Computed values

Compound; Symmetry; System; Theory; Result
monoclinic ordered Zr0.5Ti0.5Te2; P2/m; Na-on-Zr substitution (Na_Zr), substituted fraction x = 1/4; DFT (LDA); density of states within about 0.4 eV of the Fermi level 0.457 states/eV per atom
In2Ga2S3Se3; C2; neutral Se vacancy (site 1 of 2), 30-atom cell; DFT-PBEsol; density of states within about 0.4 eV of the Fermi level 0.270 states/eV per atom
tetragonal Fe8Co; I4/mmm; neutral Fe monovacancy (V_Fe) (next to 8 Fe), 27-atom supercell; DFT (r2SCAN); "mean outward shift of the defect site's first shell of neighbours -0.100 Å; largest shift of a host atom 0.100 Å"
trigonal SnGeSi4; P3m1; P-on-Ge substitution (P_Ge) (next to 1 Ge and 3 Si), substituted fraction x = 1/6; DFT (r2SCAN); density of states within about 0.4 eV of the Fermi level 0.176 states/eV per atom
trigonal PdNi5PtGe4; P3m1; Al-on-Ge substitution (Al_Ge) (8-fold site), substituted fraction x = 1/12; r2SCAN+SOC; density of states within about 0.4 eV of the Fermi level 0.530 states/eV per atom
Heusler TiPd2Al; Fm-3m; (1 1 0) face, slab thickness = 15.3 Å; hybrid DFT (HSE06); calculated band gap 0.00 eV
InS; R-3m; sheet, 2 layers; rVV10; hole mass (harmonic mean over directions) 2.730 m_e
monoclinic La6PtSe5; C2/m; -; DFT (r2SCAN); density of states within about 0.4 eV of the Fermi level 0.607 states/eV per atom
Zr3MoRh2; P4/mmm; Ti substituting for Zr (14-fold site), 1 in 12; hybrid DFT (HSE06); density of states within about 0.4 eV of the Fermi level 0.478 states/eV per atom
TaV3Mo4; Pmmm; -; DFT-PBEsol; density of states within about 0.4 eV of the Fermi level 0.807 states/eV per atom
orthorhombic TiPdAu2; Pmmn; (1 0 0) face, slab thickness = 9.4 Å; DFT (r2SCAN); "mean distance to the nearest neighbour 2.678 Å; distance between the film's outermost nuclei 7.233 Å; shortest distance between two atoms 2.608 Å"
Heusler FeCo2Ge; Fm-3m; Si substituting for Co, 1 in 16; PBEsol+DMFT; "largest lasting moment of a d shell in the paramagnet 2.551 μB; largest instantaneous moment of a d shell 2.741 μB"